Task: estimate the r2SCAN+rVV10 on r2SCAN geometries result for an extra Co atom in amorphous LaAlO3 (charge 0, mean over cells) (remark: not checked against measurements; a learned potential made the glass).
Answer: migration barrier over 10 Å from the lowest-energy site 1.51 eV

Task: estimate the hybrid DFT (HSE06) result for N interstitial near the SiO<sub>2</sub>/Si<sub>3</sub>N<sub>4</sub> interface (1.1 Å into the amorphous SiO2 from interface 2, bonded to 1 N + 1 Si at charge +1, bonded to 3 Si at charge -3) (remark: one site in one model).
Answer: total spin magnetic moment (q = -1) 0.00 μ_B, shortest bond distance from the N atom, to a neighbouring O, charge state -1 1.420 Å and IAO charge on the nitrogen atom (q = -1) -0.68 e

Q: What does hybrid DFT (HSE06) give for a regular O atom (as a self-trapping site) near the interface of amorphous HfO2 on amorphous SiO2 (4.6 Å into the amorphous HfO2 from interface 2, at a site bonded to 2 Hf) (remark: one site in one model; a metastable level; the glass itself may hold the carrier; the defect moves or rebonds away from this site; not converged with the cell's size; this method missed its lab check; includes rebonding)?
A: The vertical CTL (+3 → +2) referenced to the VBM of a-HfO<sub>2</sub> is 2.60 eV, the relaxation energy after the vertical transition from charge +3 to +2 is 1.67 eV and the mass-weighted displacement ΔQ between charge states +3 and +2 is 14.8 amu^½ Å.

Task: estimate the DD-PBE0 on HSE06 geometries result for the Zn-Ni pair (Zn<sub>Si</sub>–Ni<sub>i</sub>) in diamond cubic Si [No. 227] (charge 0, spin 1, about C3v symmetry, nucleus: Si with 4 Si at 2.36 to 2.37 Å, 2.97 Å from the atom with the most spin, mean of 3 alike) (remark: the ground state is unsure).
Answer: Voronoi atomic spin population ρ 0.013 electrons

Task: estimate the DFT (r2SCAN) result for a substitutional Os dopant in W [No. 229] (remark: not checked against measurements).
Answer: Os defect formation energy (reference: elemental bulk Os) 0.76 eV

Q: What does RPBE//r2SCAN+rVV10 give for the etch step (*O)3SiH + H2O(g) → (*O)2SiH(OH) + *OH (H2O breaking the Si-O back bond) on α-cristobalite SiO<sub>2</sub>(101) at 4.9 Si-H groups/nm² (1.63 nm² cell) (remark: not checked against measurements)?
A: The E<sub>ads</sub> = E(surface + reactant) − E(surface) − E(reactant) is 0.09 eV, the reaction energy ΔE<sub>r</sub> (product relative to isolated reactants) is 0.98 eV and the energy of reaction from isolated reactants to product at the most favorable site sampled is 0.34 eV.

Task: estimate the r2SCAN+rVV10 result for the reaction Si3H8(g) → SiH(SiH3)2* + H* (dissociative adsorption; SiH(SiH3)2 goes to the Sn atom and H to the Ge atom) at neighbouring atoms of two dimers in one row (bare Ge and bare Sn) on clean Ge(001)-2×1 (2.56 nm² cell) (remark: not checked against measurements).
Answer: adsorption energy before reaction, E(adsorbed) − E(separated) -0.73 eV

Q: What does r2SCAN + Landauer transport give for Mg substituting for Ni at the Σ3 (111)[1-10] symmetric tilt grain boundary in CsCl-type NiAl (1.76 solute atoms per nm²) (remark: this method missed its lab check on pure metals' clean boundaries; may not be converged)?
A: The segregation-induced change in GB specific resistance is 0.053 fΩ m², the RA is 0.752 fΩ m², the ⟨R⟩, average electron reflection probability is 44.8 % and the area-normalized Landauer conductance is 0.5960 ×10¹⁵ S/m².